Simulation summary

YNbN2O [Pmc21, no. 26] by WC -> hole mass (harmonic mean over directions) 0.913 m_e
CaMgAu2 [R-3m], (11-20) surface, 9.3 Å film by HSEsol -> density of states within about 0.2 eV of the Fermi level 0.368 states/eV per atom
In3Te4 [R-3m, no. 166], point defect Sb(In) (site 1 of 2), substituted fraction x = 1/12 by MACE-MPA-0 (machine-learned potential) (remark: doubtful: it includes the strain energy of another functional's geometry) -> substitution energy 0.51 eV
SrCaPdGa [Amm2], (110) surface, 10.7 Å film by DFT (PBEsol) -> surface energy 0.74 J/m2